C5 Si4 Ta1 (P3m1), substitutional phosphorus impurity at the silicon site (site 1 of 4), 1 in 16
functional: PBEsol
remark: doubtful: the average over energy may be far from the value at the Fermi level itself, and can even change the other way
mean density of states in a window of roughly ±0.4 eV centred on EF: 0.211 states/eV per atom

Ta2WMo2C5 (P3m1), Bi substituting for W, 1 in 4
functional: PBE
mean density of states in a window of roughly ±0.4 eV centred on EF: 0.401 states/eV per atom

Co1 Ir1 W1 (Imma)
functional: vdW-DF-cx
mean density of states in a window of roughly ±0.4 eV centred on EF: 1.279 states/eV per atom
spin polarization near the Fermi level: -21.61 %
maximum spin magnetic moment on a single atom: 0.753 Bohr magnetons

C2 N3 Nb6 Si1 (Amm2)
functional: r2SCAN
mean density of states in a window of roughly ±0.4 eV centred on EF: 0.485 states/eV per atom